{"compound": "P63/mmc Cd(10-11) on Fm-3m CaO(100)", "method": "r²SCAN+rVV10", "shortest film–substrate distance [Å]": 2.37, "interfacial dipole [eV]": 2.04}
{"compound": "Cu(100)/SiSe2(110) junction", "method": "r²SCAN+rVV10", "shortest film–substrate distance [Å]": 2.35, "interfacial dipole [eV]": 0.684}
{"compound": "Pm-3n Nb3Au(100) on P21/c Bi2O3(010)", "method": "r²SCAN+rVV10", "shortest film–substrate distance [Å]": 1.91, "interfacial dipole [eV]": 1.03}
{"compound": "Ag(111)/rhombohedral GeTe(11-20) junction", "method": "r²SCAN+rVV10", "shortest film–substrate distance [Å]": 2.58, "interfacial dipole [eV]": 0.0330}
{"compound": "HoMg(110)/P(010) junction", "method": "r²SCAN+rVV10", "shortest film–substrate distance [Å]": 2.74, "interfacial dipole [eV]": -0.715}
{"compound": "HoRh(110)/AgCd2GaS4(100) junction, lattice match 2", "method": "r²SCAN+rVV10", "shortest film–substrate distance [Å]": 2.36, "interfacial dipole [eV]": -0.565}
{"compound": "R-3m KLuS2(10-14) on Fd-3m Si(100), fit 3", "method": "r²SCAN+rVV10", "shortest film–substrate distance [Å]": 2.24, "interfacial dipole [eV]": -1.35}
{"compound": "Sb2Te(0001)/MoSe2(0001) junction", "method": "r²SCAN+rVV10", "shortest film–substrate distance [Å]": 3.54, "interfacial dipole [eV]": 0.0737}
{"compound": "Cs2S3(110)/Si(111) junction", "method": "r²SCAN+rVV10", "shortest film–substrate distance [Å]": 2.22}
{"compound": "Fd-3m LaMg2(111) on I-42d ZnCN2(110)", "method": "r²SCAN+rVV10", "shortest film–substrate distance [Å]": 2.36, "interfacial dipole [eV]": -1.14}
{"compound": "P63/m Nb3Te4(10-10) on R-3c PrAlO3(01-12), fit 3", "method": "r²SCAN+rVV10", "shortest film–substrate distance [Å]": 1.85}
{"compound": "Fm-3m Au(111) on R-3m Tl2O(0001), fit 2", "method": "r²SCAN+rVV10", "shortest film–substrate distance [Å]": 2.82, "interfacial dipole [eV]": 1.19}
{"compound": "Pm-3m TmTl(100) on Fm-3m MgS(100)", "method": "r²SCAN+rVV10", "shortest film–substrate distance [Å]": 2.64, "interfacial dipole [eV]": 0.801}
{"compound": "ZrTe2(0001)/LiBr(100) junction", "method": "r²SCAN+rVV10", "shortest film–substrate distance [Å]": 3.66, "interfacial dipole [eV]": 0.187}
{"compound": "Pt(111)/Ba3As2O8(0001) junction", "method": "r²SCAN+rVV10", "shortest film–substrate distance [Å]": 2.95, "interfacial dipole [eV]": 2.25}
{"compound": "MoP(10-11)/CrN(100) junction", "method": "r²SCAN+rVV10", "shortest film–substrate distance [Å]": 2.09, "interfacial dipole [eV]": 0.775}
{"compound": "Cu(100)/Sr3SiO5(100) junction", "method": "r²SCAN+rVV10", "shortest film–substrate distance [Å]": 2.07, "interfacial dipole [eV]": 2.67}
{"compound": "TiAl3(001)/Sc2Si2O7(110) junction", "method": "r²SCAN+rVV10", "shortest film–substrate distance [Å]": 2.00, "interfacial dipole [eV]": 0.830}
{"compound": "LiPd(10-10)/KMgH3(110) junction", "method": "r²SCAN+rVV10", "shortest film–substrate distance [Å]": 1.74, "interfacial dipole [eV]": 1.32}
{"compound": "Y2C(0001)/MoSe2(0001) junction", "method": "r²SCAN+rVV10", "shortest film–substrate distance [Å]": 2.83, "interfacial dipole [eV]": -0.697}
{"compound": "R-3m Bi4Se3(0001) on P63/mmc K3As(0001)", "method": "r²SCAN+rVV10", "shortest film–substrate distance [Å]": 3.20, "interfacial dipole [eV]": 3.07}
{"compound": "P6/mmm SrAg5(10-10) on P-4m2 AlInP2(001) [zincblende (100)], fit 2", "method": "r²SCAN+rVV10", "shortest film–substrate distance [Å]": 2.56, "interfacial dipole [eV]": -1.25}
{"compound": "IrO2(100)/BaTe3(100) junction", "method": "r²SCAN+rVV10", "shortest film–substrate distance [Å]": 2.10, "interfacial dipole [eV]": 0.917}
{"compound": "Ag(111)/cubic ZrO2(110) junction, lattice match 2", "method": "r²SCAN+rVV10", "shortest film–substrate distance [Å]": 2.42, "interfacial dipole [eV]": 1.04}
{"compound": "PtSi(100)/CuNbO3(110) junction", "method": "r²SCAN+rVV10", "shortest film–substrate distance [Å]": 1.64, "interfacial dipole [eV]": 0.0780}
{"compound": "rhombohedral InSe(0001)/Si(111) junction", "method": "r²SCAN+rVV10", "shortest film–substrate distance [Å]": 2.31}
{"compound": "Pd3B(001)/BeTe(110) junction", "method": "r²SCAN+rVV10", "shortest film–substrate distance [Å]": 2.09, "interfacial dipole [eV]": 0.273}
{"compound": "R-3c NdAlO3(01-12) on P4/nmm BiOCl(001)", "method": "r²SCAN+rVV10", "shortest film–substrate distance [Å]": 2.97}
{"compound": "Pnnm NiSb2(010) on C2/c Al2Ge2O7(11-1)", "method": "r²SCAN+rVV10", "shortest film–substrate distance [Å]": 2.37, "interfacial dipole [eV]": -0.387}
{"compound": "Co2FeGa(111)/GaGeTe(0001) junction", "method": "r²SCAN+rVV10", "shortest film–substrate distance [Å]": 2.63, "interfacial dipole [eV]": 0.123}
{"compound": "P-62m TaN(10-11) on P21/m ZrSe3(001)", "method": "r²SCAN+rVV10", "shortest film–substrate distance [Å]": 2.59, "interfacial dipole [eV]": -0.799}
{"compound": "P-6m2 WC(10-10) on F-43m InAs(110)", "method": "r²SCAN+rVV10", "shortest film–substrate distance [Å]": 1.98, "interfacial dipole [eV]": 1.03}